Calculated properties

r²SCAN predicts that Ba7CuAl17Se32 (P1) has a mass density of 4.07 g/cc, an energy relative to the most stable decomposition products of 35 meV atom⁻¹ and an atomisation energy per atom of 4.21 eV per atom.
r²SCAN predicts that Ca$_9$In$_{10}$Si$_{12}$O$_{48}$ (F222) has a mass density of 4.67 g/cc and an energy relative to the most stable decomposition products of 34 meV atom⁻¹.
r²SCAN gives Ta$_2$MnAl$_3$ (R-3m) a mass density of 9.05 g/cc, an energy relative to the most stable decomposition products of -30 meV atom⁻¹, an atomisation energy per atom of 5.35 eV per atom and a N(E$_F$) of 0.50 per eV per atom.
r2SCAN+rVV10 predicts that LiAg$_2$SbSeS$_3$ (Cm) has a mass density of 4.50 g/cc, an energy relative to the most stable decomposition products of 49 meV atom⁻¹ and an atomisation energy per atom of 3.24 eV per atom.